boron nitride, ultrathin sheet, +1.5% equibiaxial in-plane strain by LDA -> energy relative to the unstrained cell 13.64 meV/atom, mean in-plane stress, positive in tension 5.181 N/m
Sc3AlN4 (space group #166), biaxially strained by +1.5% in the (10-10) plane by PBE -> energy relative to the unstrained cell 6.692 meV/atom, mean in-plane stress, positive in tension 6.473 GPa
LiNbO2 (space group P63/mmc), +1% biaxial strain in the (0001) plane by MACE-MPA-0 (machine-learned potential) -> energy relative to the unstrained cell 2.864 meV/atom, mean in-plane stress, positive in tension 4.490 GPa
Pb2ZrTiO6 (space group I4mm), +1% biaxial strain in the (100) plane by PET-OMAD-S (machine-learned potential) -> energy relative to the unstrained cell 1.644 meV/atom, mean in-plane stress, positive in tension 1.915 GPa
Cu3Al (space group #123), [001] axis strained by -4.5%, remaining dimensions unchanged by EAM (force field) -> energy relative to the unstrained cell 15.87 meV/atom, uniaxial stress, positive in tension -10.06 GPa
silicon(IV) oxide (space group #5), biaxially strained by +0.75% in the (001) plane by PET-OMat-S+D3(BJ) (machine-learned potential) -> energy relative to the unstrained cell 0.684 meV/atom, mean in-plane stress, positive in tension 0.823 GPa
sodium biselenate (space group #14), [001] axis strained by +2.4%, remaining dimensions unchanged by PBE -> energy relative to the unstrained cell 0.599 meV/atom, uniaxial stress, positive in tension 0.717 GPa
Ge2WCrTe6, sheet, +2.4% biaxial strain in its plane by PET-OMat-S (machine-learned potential) -> energy relative to the unstrained cell 9.023 meV/atom, mean in-plane stress, positive in tension 1.379 N/m
TaNb2AsO10 (space group #6), -3% strain applied along the [010] axis by PET-OMAD-S (machine-learned potential) -> energy relative to the unstrained cell 7.834 meV/atom, uniaxial stress, positive in tension -6.234 GPa
Na2CO3 (space group C2/m), -1.2% biaxial strain in the (001) plane by PBE -> energy relative to the unstrained cell 1.403 meV/atom, mean in-plane stress, positive in tension -1.364 GPa
barium dichloride (space group #189), -1% strain applied along the [0001] axis by PBE -> energy relative to the unstrained cell 0.445 meV/atom, uniaxial stress, positive in tension -0.361 GPa
Mo7W (space group Im-3m), -1% uniaxial strain along [001] by EAM (force field) -> energy relative to the unstrained cell 1.852 meV/atom, uniaxial stress, positive in tension -3.773 GPa
PdNi2Si3 (space group #99), -2% strain applied along the [100] axis by MACE-MPA-0 (machine-learned potential) -> energy relative to the unstrained cell 0.854 meV/atom, uniaxial stress, positive in tension -1.101 GPa
SrPbTi2O6 (space group #123), biaxially strained by +0.5% in the (001) plane by r²SCAN -> energy relative to the unstrained cell 0.570 meV/atom, mean in-plane stress, positive in tension 1.806 GPa
InAlN2 (space group P3m1), +1.5% uniaxial strain along [0001] by PBE -> energy relative to the unstrained cell 2.268 meV/atom, uniaxial stress, positive in tension 3.941 GPa
delafossite LaCuO2 (space group #166), biaxially strained by +1.5% in the (0001) plane by MACE-MPA-0 (machine-learned potential) -> energy relative to the unstrained cell 4.211 meV/atom, mean in-plane stress, positive in tension 2.428 GPa
W4GaAlC2 (space group #187), [0001] axis strained by +1%, remaining dimensions unchanged by CHGNet 0.3.0 (machine-learned potential) -> energy relative to the unstrained cell 0.805 meV/atom, uniaxial stress, positive in tension 2.103 GPa
ditantalum pentoxide (space group #25), biaxially strained by +2.4% in the (001) plane by PET-OMat-S+D3(BJ) (machine-learned potential) -> energy relative to the unstrained cell 17.29 meV/atom, mean in-plane stress, positive in tension 9.283 GPa
InGa2B2P5 (space group I-4m2), +1% biaxial strain in the (001) plane, other dimensions held by PBEsol -> energy relative to the unstrained cell 2.124 meV/atom, mean in-plane stress, positive in tension 2.162 GPa
Ba4GaTaO8 (space group #12), +1.2% strain applied along the [100] axis by MACE-MPA-0 (machine-learned potential) -> energy relative to the unstrained cell 0.893 meV/atom, uniaxial stress, positive in tension 1.450 GPa
SrCuSb (space group P63/mmc), +3% biaxial strain in the (0001) plane, other dimensions held by r²SCAN -> energy relative to the unstrained cell 21.16 meV/atom, mean in-plane stress, positive in tension 4.133 GPa
La2TaSbO8 (space group #8), biaxially strained by -1% in the (010) plane by PET-OMAD-S+D3(BJ) (machine-learned potential) -> energy relative to the unstrained cell 1.596 meV/atom, mean in-plane stress, positive in tension -1.762 GPa
Rb2InCuCl6 (space group Fm-3m), -2.4% biaxial strain in the (001) plane by r²SCAN -> energy relative to the unstrained cell 4.658 meV/atom, mean in-plane stress, positive in tension -1.362 GPa
HfTi3Si8 (space group #21), +2% (001) biaxial strain, out-of-plane dimension fixed by PET-MAD-S 1.6 (machine-learned potential) -> energy relative to the unstrained cell 11.26 meV/atom, mean in-plane stress, positive in tension 5.992 GPa
titanium orthosilicate (space group #65), biaxially strained by -0.75% in the (010) plane by rigid-ion Morse (force field) -> energy relative to the unstrained cell 2.218 meV/atom, mean in-plane stress, positive in tension -5.119 GPa
GeSi5 (space group #12), [010] axis strained by -4.5%, remaining dimensions unchanged by GFN1-xTB (tight binding) -> energy relative to the unstrained cell 22.61 meV/atom, uniaxial stress, positive in tension -7.483 GPa
HfWO5 (space group #7), shear strain of +1.5% between the [010] and [100] directions by PBE -> energy relative to the unstrained cell 0.462 meV/atom, shear stress 0.694 GPa
K4CuCrS4 (space group #23), biaxially strained by +1% in the (001) plane by PET-OMat-S (machine-learned potential) -> energy relative to the unstrained cell 0.761 meV/atom, mean in-plane stress, positive in tension 0.448 GPa
scheelite-type strontium molybdate(VI), shear strain of +3% between the [001] and [110] directions by PBE -> energy relative to the unstrained cell 1.305 meV/atom, shear stress 0.911 GPa
CdHgZn2Te4 (space group #8), +2% strain applied along the [010] axis by PBE -> energy relative to the unstrained cell 1.640 meV/atom, uniaxial stress, positive in tension 0.846 GPa
LaPt4In (space group F-43m), +1% biaxial strain in the (001) plane, other dimensions held by MACE-MPA-0 (machine-learned potential) -> energy relative to the unstrained cell 3.657 meV/atom, mean in-plane stress, positive in tension 2.938 GPa
Sr2HgB2O6 (space group R-3m), -3% biaxial strain in the (0001) plane, other dimensions held by PBE -> energy relative to the unstrained cell 21.85 meV/atom, mean in-plane stress, positive in tension -9.196 GPa